Task: estimate the r2SCAN+rVV10//rev-vdW-DF2 result for the elementary step HCOOH* + * → HCO* + OH* on Rh(211) (remark: the same calculation in rev-vdW-DF2 missed its lab check; the slab's lower magnetic state isn't used).
Answer: activation barrier from the adsorbed reactant 0.61 eV and energy of the transition state relative to the gas-phase reactant -0.59 eV